{"compound": "TiSnSi₂O₈", "space_group": "P3m1", "method": "r²SCAN", "remark": "doubtful: the cell and its end members may not have kept one structure", "alloy formation enthalpy from the P3m1 parent compounds TiSi₃O₈ and TiSn₃O₈ [meV per atom]": -5.775}